α-cristobalite SiO$_{2}$(101) at a hydroxyl coverage of 4.9 nm⁻² (one OH per silanol Si), reaction Zn-O-H* + SiH(NMe2)3 → Zn-O-SiH(NMe2)2* + HNMe2 (next cycle's ligand exchange; following O-H* + ZnMe2 → O-ZnMe* + CH4 and then O-ZnMe* + H2O → O-Zn(OH)* + CH4; the grafted Zn is bonded to one O and one OH of the surface), 1.63 nm² cell by r2SCAN+rVV10 (remark: the reference surface relaxed to a lower form) -> highest occupied level of the slab relative to the vacuum level after the reaction and removal of any gaseous product -5.46 eV, E$_{LUMO}$ of the reacted slab vs. vacuum (any gas-phase product removed) -1.20 eV, μ$_{after}$ − μ$_{before}$ for the surface in this step (per cell, outward component, without any gaseous product) 0.32 e Å
amorphous SiO$_{2}$ capped with amorphous Al$_{2}$O$_{3}$, Al atom (bonded to 1 H at 1.61 Å and 3 O at 1.72 to 1.83 Å; bonded to the added H; 2.4 Å into the amorphous Al2O3 from the interface) at an O vacancy with added 2 H (charge 0; 0.8 Å into the amorphous Al2O3 from the interface) in a stack by PBEsol ΔSCF on HSE06 geometries (remark: atoms' shifts narrowly missed their lab check; one small model of the interface; the frozen core made Al's shifts 12% off in test molecules) -> Al 2p CLS vs. the same atom with the defect absent 0.45 eV, initial-state component of the Al 2p CLS vs. the same atom in the defect-free cell 0.71 eV, contribution of final-state screening to the aluminum 2p XPS shift compared with the same atom without the defect -0.26 eV
substitutional zinc (Zn_Hf) near the interface in an amorphous HfO$_{2}$-on-InGaZnO$_{4}$ stack, both layers amorphous, 0.5 Å into the amorphous HfO2 from interface 2, at a site bonded to 8 O by TASK (remark: one site in one model; a metastable level in HSE06; the glass itself may hold the carrier; includes a wider rearrangement of the stack; involves a charge at which the stack's own anions bond to each other; not converged with the cell's size; the same calculation in HSE06 missed its lab check) -> E(+1/0) − E$_{V}$, with E$_{V}$ of amorphous InGaZnO$_{4}$ 0.48 eV
wurtzite aluminum nitride (P6$_{3}$mc), Mg–Si defect pair (Mg$_{\mathrm{Al}}$–Si$_{\mathrm{Al}}$), charge +1, spin 1/2, about C1 symmetry, nucleus: Al with 4 N at 1.89 to 1.90 Å, 2.87 Å from the atom with the most spin by PBEsol on HSE06 geometries -> integrated spin magnetization in the atom's Voronoi volume -0.002 electrons
gaseous SiBr2I2, name: dibromodiiodosilane by binary-encounter-Bethe (BEB) theory on G0W0 levels//ωB97X-D3(BJ) (remark: this method missed its lab check) -> peak total electron-impact ionisation cross-section 22.2 Å²
gas-phase protolysis Pt(MeCp)(CH3)2(OH) + H2O → Pt(MeCp)(CH3)(OH)2 + CH4 by ωB97M-V//ωB97X-D3(BJ) (remark: this method missed its lab check on transition metals' reaction enthalpies) -> ΔH of reaction at 298 K 29.2 kJ/mol, ΔG of reaction at 100 °C and 1 bar 36.5 kJ/mol, ΔG of reaction at 200 °C and 1 bar 38.5 kJ/mol, ΔG of reaction at 300 °C and 1 bar 40.5 kJ/mol, ΔG of reaction at 400 °C and 1 bar 42.6 kJ/mol
isolated slab of 6 cation layers cleaved from bulk rutile TiO$_{2}$ (P42/mnm) along the (101) plane, 2×1 cell, with 1 × (3 O replaced by 2 N) on each face per 50 Å² cell by r2SCAN+rVV10 (remark: not checked against measurements) -> average Bader charge per cation in cation layer 1 from each surface, both sides averaged 2.21 e, average Bader charge per cation in cation layer 2 from each surface, both sides averaged 2.29 e, average Bader charge per cation in cation layer 3 from each surface, both sides averaged 2.35 e
α-Al2O3 (R-3c), La on Al's site next to a vacancy of O, net spin 0 μB at charge +2 and 1 μB at charge +1, in a metastable form at charge +2 by DFT-r2SCAN (remark: this method missed its lab check) -> transition level ε(+/2+) measured from the VBM 3.07 eV, transition level ε(+/2+) measured down from the CBM 4.08 eV
elementary step Pt(CH$_{2}$CHCH$_{2}$)$_{2}$* + H* → Pt(CH$_{2}$CHCH$_{2}$)* + CH$_{3}$CHCH$_{2}$* on Pt(111) by rev-vdW-DF2 (remark: this method missed its lab check; the saddle is only one stage's, and another may be higher; DFT didn't follow the whole path) -> activation barrier with respect to the separately adsorbed reactants 1.02 eV
diamond cubic silicon (Fd$\bar{3}$m), Al–O defect pair (Al$_{\mathrm{Si}}$–O$_{\mathrm{i}}$), net spin 1 μB at charge 0 and 0 μB at charge -1 by HISS (remark: one charge is never the lowest (negative U); such values missed their lab check) -> effective vibrational quantum ħΩ at charge 0 along the generalized coordinate Q between charge states 0 and -1 25 meV, ΔE$_{rel}$ at q = -1, initial geometry q = 0 0.36 eV, S (q = -1, from the q = 0 geometry) 11, effective vibrational quantum ħΩ at charge -1 along the generalized coordinate Q between charge states 0 and -1 32 meV, free-to-bound emission linewidth at 0 K (electron capture in charge state 0) 0.24 eV
initially adsorbate-free Ru(0001) slab with F added at an areal density of 1.3 nm⁻², recoil ejection of F from the surface, kick along the outward normal to the F atom, which has 3 F-Ru bonds to the surface and is outermost, 0.76 nm² cell at 0 K, one trajectory after a recoil of 4.323 eV by r2SCAN molecular dynamics (remark: the fragment may still share charge with the slab where its flight was stopped) -> outward z-displacement of F at time 8.32 fs 0.53 Å, outward z-displacement of F at time 18.07 fs 1.06 Å, outward z-displacement of F at time 27.94 fs 1.50 Å, outward z-displacement of F at time 42.37 fs 2.04 Å, outward z-displacement of F at time 58.95 fs 2.57 Å
amorphous Si2N2O with 1.7 NH2, 3.4 OH and 3.4 NH per nm², etch step (*N)(*O)2Si(NH2) + HF(g) → (*O)2SiF(NH2) + *NH (HF breaking the Si-N back bond, with a neighbouring group of the surface as the proton's relay), at the Si that starts bonded to O at 1.63, O at 1.64, N at 1.71 and N at 1.72 Å, whose 1.72 Å bond breaks, 1.18 nm² cell by RPBE//r2SCAN+rVV10 (remark: r2SCAN+rVV10 missed its lab check on barriers; its edge-sharing tetrahedra may be unusually reactive; one patch of a glass that a learned potential made; one site of one small amorphous model; the saddle covers only part of the step; the surface is metastable, as it has a lower form) -> activation barrier relative to the adsorbed reactants 0.69 eV, E(TS) − E(separated reactants) 0.09 eV, activation energy E$_{a}$ of the reverse reaction from an intermediate 0.27 eV
wurtzite gallium(III) nitride (P6$_{3}$mc), Fe–Li defect pair (Fe$_{\mathrm{Ga}}$–Li$_{\mathrm{Ga}}$), charge -2, Cs symmetry, local vibrational mode: the 2nd highest of 9, mostly of atoms other than the defect's Li by PBEsol at r2SCAN's lattice (remark: may lie within the host's longitudinal optical band) -> ω$_{harm}$ 724 1/cm
aqueous conversion of [Mn(NH3)5(H2O)]³⁺ (octahedral, quintet) to [Mn(NH3)5(H2O)]³⁺ (octahedral, triplet) by r2SCAN-D4/SMD//B3LYP-D4 with no outer waters (remark: not checked against measurements) -> standard free energy change ΔG° at 25 °C 48.7 kJ/mol
SiHI3 adsorbed on Si/Ti-terminated C54-TiSi2(131) (axes a < b < c) by rev-vdW-DF2 (remark: this method missed its lab check on binding energies; some starts fell apart, so it may be short-lived) -> Gibbs adsorption energy within the harmonic approximation at 200 °C and 10 Pa -1.65 eV, Gibbs adsorption energy within the harmonic approximation at 300 °C and 10 Pa -1.39 eV, Gibbs adsorption energy within the harmonic approximation at 400 °C and 10 Pa -1.13 eV
the gas-phase ligand exchange Rh(hfac)(CO)2 + SiH2Cl2 → RhH(CO)2 + SiHCl2OC(CF3)(CHC(CF3)(O)), hfac: hexafluoroacetylacetonate by ωB97M-V//ωB97X-D3(BJ) (remark: not checked against measurements; the saddle lies below the separated products) -> 298 K activation enthalpy for the singlet channel measured from the separated-reactant asymptote 79.2 kJ/mol
amorphous HfO2 on amorphous SiO2, O atom (bonded to 3 Hf at 2.01 to 2.10 Å; 3.1 Å from the defect's centre; 2.7 Å into the amorphous HfO2 from the interface) at an O vacancy with added 2 H (charge -2; 1.1 Å into the amorphous HfO2 from the interface) in a stack by r2SCAN ΔSCF on HSE06 geometries (remark: atoms' shifts narrowly missed their lab check; one small model of the interface) -> O 1s CLS vs. the same atom with the defect absent -0.76 eV
wurtzite indium(III) nitride, La-on-In substitution (La$_{\mathrm{In}}$), neutral, 1e20 defects/cm³, averaged over directions by PBEsol (partly with r2SCAN force constants) + T-matrix and Boltzmann transport (remark: the same calculation in r2SCAN missed its lab check; the host's gap nearly or wholly closes in this functional) -> lattice thermal conductivity at room temperature with a boundary scattering length of 20 nm 10.4 W/(m·K), lattice thermal conductivity at room temperature with a boundary scattering length of 100 nm 24.4 W/(m·K), lattice thermal conductivity at room temperature with a boundary scattering length of 1000 nm 45.1 W/(m·K)
monoclinic ZrO$_{2}$($\bar{1}$11) hydroxylated to 4.5 bridged OH groups/nm², O atom (in C9H17N2O3Zr; bonded to 2 O) of the adsorbed product of the step O-Zr(C5H5)(NMe2)2* + O3 → O-Zr(C5H5)(NMe2)(NMeCH2-OOOH)* (earlier: ZrCp(NMe2)3 binds at O-H and loses NMe2 as HNMe2), coverage 0.75 per nm² by HSE06 ΔSCF on r2SCAN+rVV10 geometries (remark: not checked against measurements; the product may have lower forms; less sure, as electrons probably drifted into a level that the hole pulls down) -> ΔBE(O 1s) relative to the O atom bonded to 2 O atoms in O$_{3}$(g) -7.89 eV
Ru-Al compound Ru$_{2}$Al$_{3}$ (I4/mmm), P interstitial (P$_{\mathrm{i}}$), most stable site, P next to 2 Al and 4 Ru, P taken from P2 gas by PBEsol on rescaled r2SCAN geometries (remark: not checked against measurements) -> heat of solution without zero-point correction 1.15 eV, energy of solution corrected for zero-point vibrations using r2SCAN frequencies 1.20 eV
bare W(110), reaction F* + SiMe3* → SiMe3F (ligand's removal by a reducing agent's fragment; following SiMe3F → SiMe3* + F*; the grafted Si is bonded to three W of the surface), 1.13 nm² cell by RPBE//r2SCAN+rVV10 (remark: not checked against measurements; a higher saddle may lie on the way; other bonds change too) -> overall activation energy, largest rise from any state to a later one, with desorption included 0.79 eV
SnS$_{2}$-supported PtSSe layer (S-Pt-Se upward) in AbC AcB registry, sites lettered from the bottom, anions in capitals, strained to a common lattice by rev-vdW-DF2 (remark: not checked against measurements; sensitive to the choice of valence shells) -> distance from the top atomic plane of the lower layer to the bottom atomic plane of the upper layer 2.902 Å
reaction NiCp(NO)* → Ni(Cp)* + NO* on Ni/Si-terminated NiSi(111) precovered with 5.2 CH3 per nm², 1.16 nm² cell by r2SCAN+rVV10//rev-vdW-DF2 (remark: the same calculation in rev-vdW-DF2 missed its lab check on clean surfaces' barriers; the layer rearranges into a higher form than its reference, and a lower one may exist) -> E$_{TS}$ − E(gas-phase reactant) -0.91 eV, transition-state destabilization relative to the clean surface, both energies referenced to the gas (positive = less stable) 2.00 eV
freestanding ZrO$_{2}$ membrane with ($\bar{1}$11) faces and 6 cation layers, derived from the monoclinic P21/c polymorph, 2×1 cell, bare, doped with 1 Si for Zr per 89 Å² cell, dopants in the middle layers by r2SCAN+rVV10 (remark: not checked against measurements; the k-mesh can miss a band edge) -> depth of the valence band maximum below the higher of the two surface vacuum levels 6.86 eV, IP (surface with the lower vacuum level) 6.67 eV, electron affinity of the surface with the higher vacuum level 3.09 eV, χ (surface with lower E$_{vac}$) 2.89 eV, calculated energy band gap (counting any surface states) 3.77 eV
dinickel silicide (Pnma), interstitial B diffusion, in the fastest direction, along [010] by RPBE + harmonic transition-state theory on rescaled r2SCAN geometries and vibrations (remark: not checked against measurements; most of the impurity would be trapped at vacancies, so a measured diffusivity would be lower; reaching this path from the most stable site may cost more) -> log₁₀[D(100 °C)/(m² s⁻¹)] -11.9, log₁₀[D(400 °C)/(m² s⁻¹)] -9.6, log₁₀[D(800 °C)/(m² s⁻¹)] -8.6, activation energy for diffusion from the Arrhenius slope at 400 °C 0.37 eV, log₁₀[D₀/(m² s⁻¹)] at 400 °C -6.8
SiH$_{3}$Cl on Si-terminated CoSi$_{2}$(111) with 5.4 Co atoms per nm² preadsorbed, 1.12 nm² cell by RPBE//rev-vdW-DF2 (remark: the same calculation in rev-vdW-DF2 missed its lab check on clean surfaces; an adsorbed state may be short-lived; it may split as it lands; it binds differently on the clean surface) -> ΔΔE_ads vs. clean surface (positive = weaker binding) -1.56 eV
β-Ga2O3 (C2/m), Hf on Ga's site next to a vacancy of Ga, charge 0, spin 1, on the Ga site with 4 O at a mean 1.84 Å and the Ga site with 4 O at a mean 1.84 Å, about C2h symmetry, nucleus: Ga with 6 O at 1.92 to 2.08 Å, 1.98 Å from the atom with the most spin, mean of 4 alike by PBEsol on HSE06 geometries (remark: the isotropic part lacks core polarization) -> A$_{iso}$(⁶⁹Ga) -46.7 MHz, Ga-69 dipolar hyperfine constant A$_{dip}$ (A∥ = A$_{iso}$ + 2A_dip) -0.17 MHz
the reaction CH3NH2* → CH2NH2* + H* on Al-terminated NiAl(100) by harmonic transition-state theory on RPBE//rev-vdW-DF2 -> log10 of the forward rate coefficient in s⁻¹ at 200 °C -0.8, log10 of the forward rate coefficient in s⁻¹ at 300 °C 1.4, log10 of the forward rate coefficient in s⁻¹ at 400 °C 3.0, log10 of the backward rate constant in site⁻¹ s⁻¹ at 300 °C and unit coverages -2.8, log10 of the reactive sticking probability at 300 °C -7.8
bulk GaF$_{3}$ crystal (R-3c), etch reaction GaF3(s) + 3 CH3SH(g) → Ga(SCH3)3(g) + 3 HF(g) by ωB97M-V//r2SCAN+rVV10 (remark: only r2SCAN+rVV10 has a lab check's verdict) -> net reaction energy per atom removed 2.32 eV
amorphous multicomponent oxide with In, Ga and Zn cations in a mole ratio of 2:3:1, O atom (neighbours Ga at 1.82 Å (which has 5 O), Ga at 1.86 Å (5 O), In at 2.07 Å (5 O); 3.01 Å from the defect) at an O vacancy (charge 0; the missing O was bonded to 1 In and 2 Ga; nearest metals Ga at 1.6 Å, Ga at 1.6 Å, In at 2.3 Å, Ga at 3.5 Å and Ga at 3.8 Å) by DFT-r2SCAN (remark: such values missed their lab check; a learned potential made the glass; the sign means little, as η is near 1) -> oxygen-17 quadrupolar coupling C_Q 4.61 MHz, asymmetry η$_{Q}$ of the quadrupole coupling tensor 0.90
HfZrO4 (Pc), interstitial N, net spin 1 μB at charge +2 and 0 μB at charge +1, in a metastable form at charge +1 by DFT-r2SCAN (remark: such values missed their lab check) -> effective vibrational quantum ħΩ at charge +2 along the generalized coordinate Q between charge states +2 and +1 36 meV, ΔE$_{rel}$ at q = +1, initial geometry q = +2 1.62 eV, S (q = +1, from the q = +2 geometry) 32, effective vibrational quantum ħΩ at charge +1 along the generalized coordinate Q between charge states +2 and +1 46 meV, free-to-bound emission linewidth at 0 K (electron capture in charge state +2) 0.64 eV
hfac⁺ (rearranged) + GaCl$_{2}$ + 2 e⁻ dissociative-ionization channel of e⁻ + GaCl$_{2}$(hfac) in the gas phase, hfac: hexafluoroacetylacetonato by ωB97M-V//ωB97X-D3(BJ) (remark: not checked against measurements) -> thermodynamic threshold (T = 0 K) 14.35 eV